Calculated properties

With r2SCAN meta-GGA, we obtain for Co2MnMo (Fm-3m) a net spin moment of 1.69 μB per atom. Calculations on η-carbide-type Cr3Ti3O(100) (spin polarisation off) with DFT (PBEsol) yield a surface energy of 3.01 J/m².